Computed values

With transition-state theory on optB88-vdW//r2SCAN+rVV10 (no better than guessing on published processes), we obtain for the initial uptake of RuO4 after the inhibitor 1,2,4-triazole (100 Pa; a layer with a one-molecule gap in each cell wherever it stays) on bare Ru(0001) surface versus a methylated amorphous SiO$_{2}$ surface used to model SiOCH, with 2.8 Si-CH$_{3}$ and 1.4 OH per nm² (precursor at 10 Pa) (remark: r2SCAN+rVV10 missed its lab check on sticking probabilities; first steps on ideal surfaces, not a film's selectivity; one patch of a glass that a learned potential made; the slab may have a lower form; this approach missed its lab check on selectivity; uptake on Ru(0001) may be too high; uptake on SiOCH may be too low) a log10 of the uptake rate on Ru(0001) over that on SiOCH (150 °C) of 12.0, a log10 of the uptake rate on Ru(0001) over that on SiOCH (250 °C) of 10.5 and a log10 of the uptake rate on Ru(0001) over that on SiOCH (350 °C) of 9.5.